At the B2GP-PLYP-D3(BJ)//ωB97X-D3(BJ) level, the gas-phase dissociative ionization e⁻ + GaMe3(OMe2) → GaMe2(OMe2) + CH3⁺ + 2 e⁻ (remark: not checked against measurements) shows a 0 K thermochemical threshold energy of 13.07 eV. At the r²SCAN with semicore states level, a Ga atom (bonded to 4 O at 1.80 to 1.91 Å) in amorphous Ga-Zn oxide (Ga:Zn = 2:1) (defect-free, quenched sample 2) (remark: such values missed their lab check; a learned potential made the glass) shows a C_Q(⁷¹Ga) of -16.7 MHz.